Q: What does the RPA on the spins' coupling (on r2SCAN+U's orbitals) give for MnGa$_2$F$_6$ (manganese gallium fluoride) (C2/c) (remark: too small to rank the orders)?
A: The lead of parallel spins by the RPA is 0.0 meV per magnetic atom.

Task: estimate the the RPA on the spins' coupling (on r2SCAN+U's orbitals) result for Cd$_2$MnTe$_3$ (cadmium manganese telluride) (I-4m2).
Answer: lead of parallel spins by the RPA -23 meV per magnetic atom and coupling across one anion by the RPA -5.6 meV

Task: estimate the the RPA on the spins' coupling (on r2SCAN+U's orbitals) result for ZnFeO(PO$_4$) (Cc).
Answer: lead of parallel spins by the RPA -96 meV per magnetic atom and coupling across one anion by the RPA -48.1 meV

Q: What does the RPA on the spins' coupling (on r2SCAN+U's orbitals) give for LaMoO$_3$ (lanthanum molybdenum oxide) (Pnma)?
A: The lead of parallel spins by the RPA is -134 meV per magnetic atom and the coupling across one anion by the RPA is -22.4 meV.

Q: What does the RPA on the spins' coupling (on r2SCAN+U's orbitals) give for Li4Cr2Si3O10 (C2/c)?
A: The lead of parallel spins by the RPA is -13 meV per magnetic atom.

Task: estimate the the RPA on the spins' coupling (on r2SCAN+U's orbitals) result for LuVO$_3$ (lutetium vanadium oxide) (Pnma) (remark: too small to rank the orders).
Answer: lead of parallel spins by the RPA 2 meV per magnetic atom

Task: estimate the the RPA on the spins' coupling (on r2SCAN+U's orbitals) result for ScWO$_4$ (scandium tungsten oxide) (P2/c).
Answer: lead of parallel spins by the RPA -21 meV per magnetic atom

Task: estimate the the RPA on the spins' coupling (on r2SCAN+U's orbitals) result for MnC₄N₄H₂₀Te₂ (C2/c) (remark: too small to rank the orders).
Answer: lead of parallel spins by the RPA -1 meV per magnetic atom

Q: What does the RPA on the spins' coupling (on r2SCAN+U's orbitals) give for CoC6O2N6H8 (C2/m) (remark: too small to rank the orders)?
A: The lead of parallel spins by the RPA is 0.0 meV per magnetic atom.

Q: What does the RPA on the spins' coupling (on r2SCAN+U's orbitals) give for Ca$_5$VO$_6$ (calcium vanadium oxide) (C2/m)?
A: The lead of parallel spins by the RPA is -39 meV per magnetic atom.

Task: estimate the the RPA on the spins' coupling (on r2SCAN+U's orbitals) result for CrCl$_2$F (Immm).
Answer: lead of parallel spins by the RPA -20 meV per magnetic atom

Q: What does the RPA on the spins' coupling (on r2SCAN+U's orbitals) give for FeVMoO$_7$ (iron vanadium molybdenum oxide) (P-1)?
A: The lead of parallel spins by the RPA is -6 meV per magnetic atom.